crystal, symmetry, system, theory, result
InGa₂Al₃Sb₆, P3m1, "biaxial ε∥ = -2%, (112̄0) plane", HSE06 hybrid DFT, calculated minimum vertical band gap 0.716 eV; E(ε) − E(0) 8.680 meV atom⁻¹; mean in-plane stress (negative in compression) -2.345 GPa
CsK2Br3, I4/mmm, -, DD-r²SCANH, calculated minimum vertical band gap 7.455 eV
GaBNP, Pmc2₁, -, DFT-LDA, calculated minimum vertical band gap 0.561 eV
ZrHf₂S₂Se₄, P3m1, -, r²SCAN+D3(BJ)+SOC, calculated minimum vertical band gap 1.066 eV
Mg3ZnO4, P-6m2, +2% uniaxial strain along [11-20], r²SCANh, calculated minimum vertical band gap 4.168 eV
Sr₂AuP, R3m, -, optB88-vdW, calculated minimum vertical band gap 0.452 eV
Li₂Ba₂ZrS₅, C2/m, "biaxial ε∥ = +1%, (001) plane", DFT-LDA, calculated minimum vertical band gap 1.175 eV
Rb2CaCl2I2, I4/mmm, at 3 GPa, HSE06 hybrid DFT, calculated minimum vertical band gap 5.564 eV
Au₂Cu₂TiS₄, I4̄2m, with the lattice vectors of Ag₂Cu₂TiS₄, HSE06 hybrid DFT, calculated minimum vertical band gap 2.175 eV
S, P3₂21, [11̄00]–[112̄0] shear strain: +1.2%, HSE06+D3, calculated minimum vertical band gap 3.635 eV; E(ε) − E(0) 0.020 meV atom⁻¹; shearing stress 0.040 GPa
Al₂SSe₂, Imm2, with the lattice vectors of Ga₂SSe₂, HSE06 hybrid DFT, calculated minimum vertical band gap 3.285 eV
BaLaZnNbO₆, P1, -, HSE06 hybrid DFT, "calculated minimum vertical band gap 4.961 eV; Voigt–Reuss–Hill shear modulus 60.24 GPa; E_Hill 158.4 GPa; ν_VRH 0.315; speed of sound (longitudinal, polycrystalline) 5.779 km s⁻¹; shear sound speed (polycrystalline) 3.006 km s⁻¹"